{"compound": "Y5AgZn2", "space_group": "Fmmm", "method": "HISS", "mean density of states in a window of roughly ±0.4 eV centred on E_F [states/eV per atom]": 0.785}
{"compound": "MgCdZnSe3(11-20) slab", "space_group": "P3m1, No. 156", "system": "film 4.2 angstroms in thickness", "method": "r2SCAN meta-GGA", "conduction band minimum below the vacuum level [eV]": 3.34}